Simulation summary

| Compound | Case | Functional | Expectation value of S² at a separation of 1.1 Å | Expectation value of S² at a separation of 1.2 Å | Expectation value of S² at a separation of 1.3 Å | Expectation value of S² at a separation of 1.4 Å | Expectation value of S² at a separation of 1.5 Å | Expectation value of S² at a separation of 1.6 Å |
|---|---|---|---|---|---|---|---|---|
| an isolated pair of neutral S and Y atoms | lowest electronic state found, spin-unrestricted | scalar-relativistic r²SCAN | 3.75 | 3.75 | 3.75 | 0.76 | 0.75 | 0.75 |